Simulation summary

Task: estimate the ωB97X-D3(BJ) result for gaseous CN⁻ (singlet, anion of: cyano radical).
Answer: C-N internuclear distance 1.171 Å

Task: estimate the r²SCAN result for the C-N pair (interstitial C and interstitial N) in Ir [Fm-3m] (108-site supercell).
Answer: C–N distance in the lowest-energy configuration found 4.19 Å